{"compound": "Mn4Fe4C", "space_group": "I4/mmm", "method": "r2SCAN meta-GGA", "magnetic moment [μB/atom]": 0.46}
{"compound": "half-Heusler TiFeSb", "method": "r2SCAN meta-GGA", "magnetic moment [μB/atom]": 0.33}